Crystal  Space group  Case  Method  Mean atomic volume [Å³ per atom]
PbHgSe2  P-3m1  -  r2SCAN  26.9
WSn3S5Se3  Cm  -  SevenNet-0 (machine-learned potential)  25.1
ZrPd5Zn  P4/mmm  -  HSE06  16.2
TiIrGe  P-6m2  -  PBEsol  14.7
MnRhCoSi  F-43m  -1% biaxial strain in the (001) plane  MACE-MPA-0 (machine-learned potential)  12.3
CuCoCl3I  P1  -  PBEsol  27.0
CsNa2P  R3m  -  SevenNet-0 (machine-learned potential)  36.2
Ca3Ti2O7  I4/mmm  -  PBEsol  11.9